formula	system	method	remark	result
pristine (110) face of NiAl	ordered monolayer of the carboxylic acid C12H24O2 (R-COOH → RCOO* + ½ H2, R = undecyl), 4.33 molecules per square nanometre, with 1 in the computational cell	BEEF-vdW on rev-vdW-DF2 geometries	not checked against measurements	reaction energy per molecule relative to the uncoated surface and gas-phase molecules (negative = favorable) -2.12 eV; Φ_bare 4.93 eV
polar o-Hf0.5Zr0.5O2 co-doped on the cation sublattice with Y (12.5%) and W (6.25%)	σ = 0, one Hf13Zr13Y4W2O64 SQS supercell, coherent polarization reversal with polar/spacer layer exchange	HSE06 on r²SCAN+rVV10 geometries	not checked against measurements	barrier height for polarization switching 20.4 meV per formula unit